DFT results

Crystal & Case & Method & Remark & Shortest Mo–X distance (X = any atom) [Å] \\
\hline
added Mo atom in a-As2Se3 & charge state 0, averaged over the lowest-energy site in each cell & r²SCAN & this method missed its lab check; a learned potential made the glass; the guest binds to a flaw of the glass in some cells & 2.28 \\
added Mo atom in a-ZrSiO4 & charge state +4, averaged over the lowest-energy site in each cell & r²SCAN & this method missed its lab check; a learned potential made the glass & 1.82 \\